Calculated properties

Calculations on a La substitutional on Si (La$_\text{Si}$) in 3C-silicon carbide (electrically neutral, paramagnetic with 1 unpaired e⁻) with HSE06 (partly with r²SCAN force constants) + T-matrix (remark: not checked against measurements; leaves out scattering by the defect's spin or reorientation; from a small supercell, whose images affect the defect strongly) yield a lowest resonant phonon-scattering frequency (sharp or broad, from the scattering phase shifts) of 2.4 THz.

With PBEsol (partly with r²SCAN force constants) + T-matrix, we obtain for Er on Ga's site in β-Ga2O3 (space group C2/m) (octahedral Ga site, neutral) (remark: not checked against measurements) a lowest resonant phonon-scattering frequency (sharp or broad, from the scattering phase shifts) of 1.9 THz.

Calculations on N on Se's site in zinc-blende ZnSe (space group F-43m) (charge -1) with PBEsol (partly with r²SCAN force constants) + T-matrix (remark: not checked against measurements; the defect's scattering is probably a little low; a charged defect's resonance can depend on the cell's size) yield a lowest resonant phonon-scattering frequency (sharp or broad, from the scattering phase shifts) of 2.8 THz.

With HSE06 (partly with r²SCAN force constants) + T-matrix, we obtain for V_O in zinc oxide (ZnO) (electrically neutral) (remark: not checked against measurements; a lower structure may have been missed; this charge state may not be the stable one) a lowest resonant phonon-scattering frequency (sharp or broad, from the scattering phase shifts) of 2.6 THz.